Relaxed structures from a DFT study of the gas-phase abstraction Rh(EtCp)(cod) + CH3 → Rh(cyclo[C(CHCH3)CHCHCHCH])(cod) + CH4; cod: 1,5-cyclooctadiene

They can include metastable forms and fragments. Learned potentials proposed many of the starting structures.

The reactants' complex (16 C, 24 H and 1 Rh atoms, doublet), relaxed in ωB97X-D3(BJ):
41
pbc="F F F"
Rh 0.702 -0.51 -0.176
C -1.865 -0.941 2.641
H -2.708 -0.556 3.236
H -2.133 -0.883 1.574
H -1.738 -2.005 2.897
C -0.59 -0.146 2.917
H -0.331 -0.217 3.989
H -0.763 0.925 2.72
C 0.596 -0.588 2.101
C 0.882 -1.886 1.625
H 0.264 -2.773 1.761
C 2.119 -1.834 0.886
H 2.603 -2.686 0.407
C 2.646 -0.513 0.973
H 3.589 -0.161 0.559
C 1.669 0.27 1.655
H 1.733 1.337 1.872
C -0.896 0.756 -0.675
H -1.312 1.17 0.251
C 0.331 1.318 -1.121
H 0.745 2.13 -0.512
C 0.806 1.322 -2.563
H 1.862 1.635 -2.558
H 0.261 2.082 -3.156
C 0.701 -0.068 -3.207
H 1.48 -0.181 -3.977
H -0.257 -0.186 -3.736
C 0.851 -1.177 -2.169
H 1.755 -1.789 -2.268
C -0.259 -1.788 -1.529
H -0.122 -2.825 -1.198
C -1.709 -1.39 -1.744
H -2.304 -1.897 -0.967
H -2.082 -1.77 -2.715
C -1.917 0.127 -1.621
H -1.858 0.615 -2.607
H -2.933 0.333 -1.25
C 0.047 3.681 1.921
H 1 4.08 1.567
H -0.721 3.388 1.202
H -0.146 3.601 2.993
